Calculated properties

crystal; symmetry; case; method; remark; result
Li2Pd2Al; I4/mmm; (001) surface; RPBE; -; "RPBE ΔE_ads(*H) -0.21 eV; *CO adsorption energy ΔE from RPBE -0.42 eV; RPBE-calculated ΔE_ads(H) − ΔE_ads(CO) 0.21 eV"
PrPtSb; P-6m2; (10-11) surface; RPBE; -; RPBE ΔE_ads(*H) -0.52 eV
RbNbTeO6; Imma; -; r²SCAN+rVV10; -; bulk modulus B0 125 GPa
Gd8V7O24; P-1; -; r²SCAN+U; the magnetic order is undecided; net spin moment 1.15 μB per atom